We ran r2SCAN on Au2GeSe3 (Imm2) and found that its formation enthalpy is -0.04 eV per atom.
We ran PBEsol on Ti₃Mo (Cmcm) and found that its formation enthalpy is -0.04 eV per atom.
We ran SOGGA on Pd3TeS4Se (R3) (remark: doubtful: it includes the strain energy of another functional's geometry) and found that its formation enthalpy is -0.29 eV per atom.
We ran PET-OMat-S (machine-learned potential) on Al₇P₄As₂Sb (R3m) and found that its formation enthalpy is -0.48 eV per atom.
We ran PBEsol on KSnGaF6 (P312) and found that its formation enthalpy is -2.52 eV per atom.
We ran r2SCAN on Mg₂NbPd₂Au (I4/mmm) and found that its formation enthalpy is -0.51 eV per atom.
When TiAg₂ (I4/mmm) is calculated with AM05 (remark: doubtful: it includes the strain energy of another functional's geometry), the formation enthalpy is 0.04 eV per atom.
We ran BEEF-vdW on TaRu2Si (P4/mmm) and found that its formation enthalpy is -0.51 eV per atom.